Crystal & Symmetry & Theory & Remark & Highest phonon wavenumber at q = 0 (without LO–TO splitting) [cm-1] \\
\hline
CaPtAl & P4/nmm & MACE-MPA-0 (machine-learned potential) & without LO-TO splitting & 302 \\
ordered ZrIn$_{0.5}$Al$_{0.5}$ & I$\bar{4}$m2 & PET-OMat-S (machine-learned potential) & without LO-TO splitting & 259 \\
Mg$_{3}$PtAl$_{3}$Ge$_{2}$ & P$\bar{6}$2m & PET-OMAD-S (machine-learned potential) & without LO-TO splitting & 345 \\
V$_{4}$Ni$_{2}$P$_{3}$ & Amm2 & r²SCAN & without LO-TO splitting & 452 \\
HfCrRuAl & F$\bar{4}$3m & GGA-PBEsol & without LO-TO splitting & 303 \\
La$_{2}$PdAl$_{6}$ & P$\bar{3}$m1 & GGA-PBEsol & without LO-TO splitting & 292 \\
Y$_{2}$PTe & P6$_{3}$/mmc & GGA-PBEsol & without LO-TO splitting & 306 \\
KSrBr3 & Cmcm & SevenNet-l3i5 (machine-learned potential) & without LO-TO splitting & 140 \\
FrSnAs & P6$_{3}$mc & PET-MAD-S 1.6+D3(BJ) (machine-learned potential) & without LO-TO splitting & 200 \\
Ag$_{5}$F$_{3}$Br$_{2}$ & C2/m & SevenNet-l3i5 (machine-learned potential) & doubtful: it relaxed to a cell whose proportions differ from the given one's by over 8%; without LO-TO splitting & 230 \\
PtTeSe$_{4}$ & P$\bar{1}$ & PET-OMat-S+D3(BJ) (machine-learned potential) & without LO-TO splitting & 213 \\
LaAg5Zn7 & C2 & r²SCAN & without LO-TO splitting & 227 \\
Pd$_{2}$AgSn$_{8}$ & C2/m & PET-OMAD-S (machine-learned potential) & without LO-TO splitting & 171 \\
La$_{4}$Ag$_{3}$Sn & I4/mmm & PET-OMat-S (machine-learned potential) & without LO-TO splitting & 126 \\
Ag$_{7}$Cu & Cmmm & GGA-PBEsol & without LO-TO splitting & 185 \\
Rb$_{3}$Na$_{2}$AuSb$_{2}$ & R$\bar{3}$m & GGA-PBEsol & without LO-TO splitting & 162 \\
V$_{3}$C & Cmcm & GGA-PBEsol & without LO-TO splitting & 619 \\
LaAgF$_{4}$ & P4/mmm & GGA-PBEsol & without LO-TO splitting & 371 \\
Ta$_{4}$FeCo & I422 & EAM (force field) & without LO-TO splitting & 304 \\
Sc2In3N5 & R3m & PET-OMAD-S (machine-learned potential) & without LO-TO splitting & 646 \\
Ir2CoNi & I-4m2 & r²SCAN & without LO-TO splitting & 254 \\
RaRhF$_{6}$ & R$\bar{3}$m & GGA-PBEsol & without LO-TO splitting & 583 \\
Ru3NiAl6 & Amm2 & MACE-MPA-0 (machine-learned potential) & without LO-TO splitting & 370 \\
CrCu8 & I4/mmm & GGA-PBEsol & without LO-TO splitting & 257 \\